DFT results

Calculations on Mg on Zn's site in zinc-blende ZnS in F-43m with HSE06 hybrid DFT yield a distance from the Mg atom to its nearest neighbour, S (charge 0) of 2.38 Å and a displacement of the Mg atom from the lattice site (charge 0) of 0.01 Å.